(010) facet of YF₃, reaction Y(CH3)3* → Y vacancy + Y(CH3)3(g) at a top Y atom (originally bonded to 8 F), 1.66 nm² slab cell by ωB97M-V//r²SCAN+rVV10 (remark: not checked against measurements) → energy required for desorption of the etch product 5.17 eV
bare Si(100), with buckled dimers (p(2×2)) versus amorphous Si3N4 with 4.3 NH2 and 4.3 NH per nm², initial uptake of GeH4 with no inhibitor, under 10 Pa of precursor by transition-state theory on optB88-vdW//r²SCAN+rVV10 (no better than guessing on published processes) (remark: r2SCAN+rVV10 missed its lab check on sticking probabilities; first steps on ideal surfaces, not a film's selectivity; one patch of a glass that a learned potential made; the limits are for a further step that takes 1 s or no time; the slab has a lower form; this approach missed its lab check on selectivity; uptake on bare Si may be too low) → lower bound for the base-10 logarithm of the ratio of uptake rates on clean, unterminated Si versus Si₃N₄ at 400 °C 5.7, lower bound for the base-10 logarithm of the ratio of uptake rates on clean, unterminated Si versus Si₃N₄ at 500 °C 5.0, lower bound for the base-10 logarithm of the ratio of uptake rates on clean, unterminated Si versus Si₃N₄ at 600 °C 3.8, upper-bound log10 relative uptake rate on clean, unpassivated Si with respect to Si₃N₄ at 400 °C 12.6, upper-bound log10 relative uptake rate on clean, unpassivated Si with respect to Si₃N₄ at 500 °C 11.0, upper-bound log10 relative uptake rate on clean, unpassivated Si with respect to Si₃N₄ at 600 °C 9.2
Ir(111), with a quarter layer of O in fcc hollows (2×2), N atom (in N2; bonded to N) of reacted N2O (split into N2 (on Ir) and O (on Ir)), coverage 0.98 per nm² by RPBE ΔSCF on r²SCAN+rVV10 geometries (remark: other products may be lower) → N 1s XPS peak position on a Fermi-referenced binding-energy scale calibrated with one measured line 398.86 eV
elementary step PF₃* → PF₂* + F* at the Al/Rh-terminated (110) surface of RhAl by harmonic transition-state theory on rev-vdW-DF2 (remark: this method missed its lab check on barriers) → log₁₀ of the forward rate constant kf (s⁻¹) at 200 °C 3.8, log₁₀ of the forward rate constant kf (s⁻¹) at 300 °C 5.5, log₁₀ of the forward rate constant kf (s⁻¹) at 400 °C 6.7, 300 °C reverse rate constant per site at unit coverages, log10(k/s⁻¹) 2.9, log10 of the probability of reaction per surface impingement from the gas at 300 °C 0.0
S substituting for Co at the coincidence interface of Si-terminated CoSi2(111) with Si-terminated 3C-SiC(111), solute coverage 1 atom per 1.10 nm², 9:13 coincidence cell, 13.9° rotation, SiC strained 1.5% and 1.5% by RPBE (remark: the same calculation in r2SCAN missed its lab check; an idealized interface, with no sites tried inside the SiC) → solute-induced change in the work of separation per solute atom in the Rice-Wang model, solute on the CoSi₂ side after fracture (negative = embrittling) -1.63 eV
amorphous 2:1:2 indium-gallium-zinc oxide, In atom (neighbours O at 2.06, 2.11, 2.12, 2.14 and 2.18 Å; nearest metal Zn at 3.00 Å; 4.64 Å from the defect) at an O vacancy (charge +1; the missing O was bonded to 3 In and 1 Zn; nearest metals In at 2.0 Å, Zn at 2.1 Å, In at 2.2 Å, In at 2.6 Å and Zn at 3.6 Å) by LAK on r²SCAN geometries (remark: not checked against measurements; a learned potential made the glass; the isotropic part lacks core polarization; this form is never the stable one in HSE06) → a_iso(¹¹⁵In) 81.0 MHz, ¹¹⁵In hyperfine interaction along the principal axis of weakest coupling 76.1 MHz, intermediate-magnitude principal value of the ¹¹⁵In hyperfine tensor 76.4 MHz, largest-magnitude principal value of the ¹¹⁵In hyperfine tensor 90.6 MHz
TaN (P-6m2), free-standing 0.92 nm diameter [2-1-10] nanowire, 18 atoms per repeat, as Ta9N9, 300 K, current along the wire by PBEsol on rescaled r²SCAN geometries (remark: not checked against measurements; functionals differ widely on its moments; another spin state competes) → ballistic conductance Gb with EF shifted by -0.2 eV 5.81 G₀, ballistic conductance Gb with EF shifted by -0.1 eV 5.65 G₀, ballistic conductance Gb with EF shifted by +0.1 eV 4.25 G₀, ballistic conductance Gb with EF shifted by +0.2 eV 5.57 G₀
Ru(dmbd)(CO)2 adsorbed on Ru/Si-terminated CsCl-type RuSi(110), dmbd: 2,3-dimethylbutadiene by RPBE//rev-vdW-DF2 (remark: the same calculation in rev-vdW-DF2 missed its lab check) → reaction energy to form it from solid ruthenium and gaseous CH₄, H₂O and H₂ 9.95 eV
bare Ru(0001) slab, reaction Ru(tmm)(CO)3 → C7H5O3Ru* + H* (by C-H scission; Ru(tmm)(CO)3 = tricarbonyl(trimethylenemethane)ruthenium) at a full inhibitor layer of hexanethiol (bound by HexSH → C6H13S* + ½ H2; 5.7 per nm²), in-plane cell area 1.57 nm², pressure of the gas 10 Pa by transition-state theory on r²SCAN+rVV10 (remark: not checked against measurements; from a constrained structure, not a true saddle; the inhibitors move aside, over an unknown barrier; with estimated vibrations) → log10(A / s⁻¹) for the reaction from the adsorbed state at 250 °C 12.5, log10 k_fwd (k_fwd in s⁻¹, adsorbed reactant) at 250 °C -21.7
a-Si₃N₄ slab terminated by NH₂ (4.3 nm⁻²) and NH (4.3 nm⁻²), reaction Mo(NMe2)4 → MoC8H24N4* (in which the surface's N-Si bond parts; Mo(NMe2)4 = tetrakis(dimethylamido)molybdenum), in-plane cell area 1.16 nm² by rev-vdW-DF2//r²SCAN+rVV10 (remark: r2SCAN+rVV10 missed its lab check on barriers; a structure isn't fully relaxed; its edge-sharing tetrahedra may be unusually reactive; one patch of a glass that a learned potential made; the adsorbed and transition states count from slightly different forms of the surface; the slab has a lower form) → activation barrier from the adsorbed state 1.52 eV
orthorhombic MoCo₂B₄ (Immm), structure optimized with r2SCAN, axes chosen so that c > b > a by hybrid DFT (HSE06) → ρλ along the a axis at constant λ 14.1 ×10⁻¹⁶ Ω m², ρλ along the b axis at constant λ 10.9 ×10⁻¹⁶ Ω m², product of bulk resistivity and electron mean free path for current along c, with constant mean free path 24.2 ×10⁻¹⁶ Ω m², ρλ (constant λ, from direction-averaged σ) 14.7 ×10⁻¹⁶ Ω m²
chlorine-passivated germanium (001) surface with 2×1 periodicity, reaction SiH3(g) + Cl* → SiH3Cl(g) (abstraction by a radical) at a surface Ge atom, in-plane supercell area 2.56 nm² by rev-vdW-DF2//r²SCAN+rVV10 (remark: not checked against measurements) → net reaction energy including product desorption, from separated reactants to separated products -1.12 eV, reaction energy ΔE, separated reactants → adsorbed products (before desorption) -1.41 eV, energy cost of desorbing the gaseous product from the surface 0.30 eV
amorphous 5:1:6 indium-gallium-zinc oxide, In atom (neighbours O at 2.05, 2.07 and 2.12 Å; nearest metal Zn at 2.73 Å; 1.63 Å from the defect) with the most spin in its sphere at an O vacancy (charge +1; the missing O was bonded to 1 In and 3 Zn; nearest metals In at 1.6 Å, Zn at 2.0 Å, Zn at 2.2 Å, Zn at 2.6 Å and Zn at 3.0 Å) by LAK on r²SCAN geometries (remark: not checked against measurements; a learned potential made the glass; the isotropic part lacks core polarization; this form is never the stable one in HSE06) → a_iso(¹¹⁵In) 2815 MHz, ¹¹⁵In hyperfine interaction along the principal axis of weakest coupling 2713 MHz, intermediate-magnitude principal value of the ¹¹⁵In hyperfine tensor 2719 MHz, largest-magnitude principal value of the ¹¹⁵In hyperfine tensor 3012 MHz
aqueous cleavage of the Si-Si bond of Si(OSiH3)(SiH3)(OH)-SiH3 (a cluster model of silicon with oxygen) by water, associative mechanism, in pure water, 3 extra water molecules treated explicitly by B3LYP-D4/C-PCM (remark: this method missed its lab check) → rise in G at 25 °C evaluated between the same two points as the ωB97M-V barrier 101.1 kJ/mol
(2×1)-reconstructed Si(100) carrying one Cl on every dimer atom, etch step (*Ge)2SiCl2 → the surface without it + SiCl2(g) (SiCl2 leaving; once the site has reacted with 1 Cl2; Ge in place of three of the site's Si neighbours), 1.18 nm² slab cell by RPBE//r²SCAN+rVV10 (remark: not checked against measurements; includes the strain of a crowded layer) → reaction energy to the adsorbed products, before desorption -0.43 eV
h-BN-like ZnO with 16.7% Mg substitution on the cation sublattice, layers constrained to be planar, epitaxial constraint: wurtzite-phase (0001), biaxial strain -2%, single quasirandom configuration, Zn₄₀Mg₈O₄₈ by DFT-PBEsol (remark: not checked against measurements) → lattice parameter a 3.172 Å, lattice constant c 5.279 Å
rutile TiO2 (P42/mnm), Cu on Ti's site, charge +2, spin 5/2, about C1 symmetry, nucleus: O with 1 Cu at 1.97 Å and 2 Ti at 2.13 to 2.16 Å, 1.97 Å from the atom with the most spin, mean of 3 alike by hybrid DFT (HSE06) (remark: a lower, rearranged state exists) → a_iso(¹⁷O) -19.1 MHz, ¹⁷O dipolar hyperfine coupling T (A∥ = a_iso + 2T) -23.8 MHz, ¹⁷O quadrupolar coupling constant CQ -13.1 MHz, η_EFG 0.36, spin density integrated over the atom's Voronoi cell 1.019 electrons, site-projected net spin of s character (PAW sphere) 0.019 electrons
polar orthorhombic (Pca21) Hf0.5Zr0.5O2 with Ca on 3.12% of the cation sites and compensating vacancies on 1.56% of the O sites, (001) film at -2% biaxial strain, one quasi-random Zr16Hf15CaO63 cell by r²SCAN+rVV10 → mass per unit volume 8.206 g cm⁻³, effective polar phonon frequency ω_eff 321 cm⁻¹
isolated neutral Ti–Zr diatomic system, lowest state found, referenced to the free atoms by scalar-relativistic ωB97M-V (remark: not checked against measurements) → potential energy of interaction with the atoms 0.25 Å apart 9228.3 eV, potential energy of interaction with the atoms 0.3 Å apart 6111.7 eV, potential energy of interaction with the atoms 0.35 Å apart 4169.9 eV, potential energy of interaction with the atoms 0.4 Å apart 2870.8 eV, potential energy of interaction with the atoms 0.45 Å apart 2051.7 eV, potential energy of interaction with the atoms 0.5 Å apart 1511.1 eV
a shorted capacitor of polar (Pca21) Hf0.5Zr0.5O2 (001) between Mo(110) electrodes, 8 cation planes thick, ordered alloy, at +2% biaxial strain, bcc Mo strained to fit the film, abrupt single-domain model, polarization counted from cubic fluorite, at the interface that the polarization points away from by r²SCAN+rVV10 (remark: not checked against measurements) → areal number density of film Zr to electrode Mo contacts 13.3 per nm², smallest interatomic separation between film-side Zr and electrode-side Mo 2.93 Å, mean separation of film Zr and electrode Mo atoms in contact across the interface 3.40 Å
lone Ag atom on free-standing graphene with a V3 trivacancy, at the minimum-energy position by r²SCAN+rVV10 → atom-to-midplane distance of the sheet 0.04 Å, Bader charge of Ag 0.64 e, Hirshfeld magnetic moment of Ag 0.03 Bohr magnetons, total spin magnetic moment 1 Bohr magnetons, distance of closest approach between Ag and C atoms 1.94 Å
bare Mo(110) slab, reaction HfCpCl3 → Hf(C5H5)Cl2* + Cl* (HfCpCl3 = trichloro(cyclopentadienyl)hafnium), in-plane cell area 1.12 nm², pressure of the gas 10 Pa by transition-state theory on r²SCAN+rVV10 (remark: this method missed its lab check on sticking probabilities; an upper limit; no saddle was found) → log10 of the reaction probability per surface collision at 250 °C 0.0
single O vacancy near where Al₂O₃ meets the As-terminated (001) face of In₀.₅Ga₀.₅As, 2.8 Å into the amorphous Al2O3 from interface 1, the upper As-terminated (001) face of In0.5Ga0.5As against Al2O3, at a site bonded to 3 Al by hybrid DFT (HSE06) (remark: one site in one model) → spin-only total magnetic moment of the supercell, charge state 0 0.00 Bohr magnetons, smallest Al-Al interatomic distance across the vacant site (charge state 0) 2.66 Å
amorphous 1:1:2 indium-gallium-zinc oxide, O atom (bonded to 1 In and 3 Zn; 3.24 Å from the defect) at interstitial H (charge +1; as a hydroxyl; nearest metals Zn at 2.2 Å, Zn at 2.5 Å, Zn at 2.5 Å, In at 2.7 Å and Zn at 3.1 Å) by HSE06 on r²SCAN geometries (remark: such values missed their lab check; a learned potential made the glass) → oxygen-17 quadrupolar coupling C_Q 1.01 MHz
cubic LiRhIn₂ (Fm3̄m), after r2SCAN structural relaxation by DFT-PBEsol → G/A (ballistic) across (001) 0.808 ×10¹⁵ S/m², G/A (ballistic) across (110) 0.771 ×10¹⁵ S/m², G/A (ballistic) across (111) 0.803 ×10¹⁵ S/m²
aminated m-HfO₂(001) slab carrying bridge-bonded NH₂ (3.8 nm⁻²) and bridge-bonded OH (3.8 nm⁻²), reaction O-H* + SiMe3(NMe2) → O-SiMe3* + HNMe2 (SiMe3(NMe2) = (dimethylamino)trimethylsilane), in-plane cell area 1.06 nm² by r²SCAN+rVV10 (remark: this method missed its lab check on barriers; a lower path may exist; the slab has a lower form) → activation barrier from the adsorbed state 2.17 eV, transition-state energy relative to the separated reactants 1.45 eV
hydroxylated bixbyite In2O3(111), with 3.4 bridging OH per nm², band of the O-H stretch of OH bonded to two In (one mode per cell) at the reacting site before the step O-H* + SiMe3(NMe2) → O-SiMe3* + HNMe2, 1.8 nm² cell by DFT-PBEsol (remark: not checked against measurements) → absolute IR intensity A per cell (E-field perpendicular to the surface) 14 km/mol
gas-phase reaction Sn(NMe2)(OH)3 → Sn(OH)3 + NMe2 by PBE0-D3(BJ) → R(Sn-N_LG) in the reactant, LG = leaving group 1.993 Å, total Wiberg-Mayer bond order to the leaving ligand 0.82, relaxed force constant of the dissociating bond 280 N/m, q_Bader(LG), reactant (LG = leaving group) -0.49 e, electronic bond dissociation energy without fragment relaxation 251 kJ/mol
gas-phase EI fragmentation pathway RhCl(CO) + e⁻ → Rh(CO) + Cl⁺ + 2e⁻ by CCSD(T)//ωB97X-D3(BJ) (remark: not checked against measurements; a ground state's spin is unsure) → thermochemical reaction threshold ΔE(0 K) 16.18 eV
amorphous 4:1:1 indium-gallium-zinc oxide, hydroxyl's O at interstitial H (charge +1) by r²SCAN with half a core hole (remark: such values missed their lab check; a learned potential made the glass; some sites aren't minima in HSE06; some sites include a lasting rearrangement of the glass) → variability (1 SD) of the shift in the intensity-weighted mean energy of the O K-edge absorption across 16 sites 0.21 eV, shift of the centroid of the O K-edge absorption (relative to the same atom without the defect, mean over the 3 sites where it's bonded to 2 In) 1.53 eV, 5-site average of the K-edge NEXAFS centroid shift for O bonded to 2 In and 1 Zn, with respect to the same atom in the defect-free cell 1.53 eV, shift of the centroid of the O K-edge absorption (relative to the same atom without the defect, mean over the 5 sites where it's bonded to 3 In) 1.50 eV
Zn in place of one Co atom 4.0 Å below the ferromagnetic Co(0001) surface by rev-vdW-DF2 (remark: this method missed its lab check on pure metals) → reaction energy for substituting Zn for Co, consuming solid Zn and forming ferromagnetic solid Co 0.15 eV
hydrogenated amorphous silicon carbonitride (SiCN:H) with 39% H (modelled as Si36N22C28H54), reaction Si-N + H2O → Si-OH + H-N of one molecule with one Si-N bond, at one 1.75 Å bond picked for a low transition state, with the attacked Si bonded to 1 H and 3 N, and the leaving N to 3 Si at angles of 113° and 122° to the bond by r²SCAN on r²SCAN+rVV10 geometries (remark: the same calculation in r2SCAN+rVV10 missed its lab check on reaction energies; the glass is a bond-switching model) → reaction energy relative to the gas-phase molecule and the pristine glass (negative = exothermic) -0.06 eV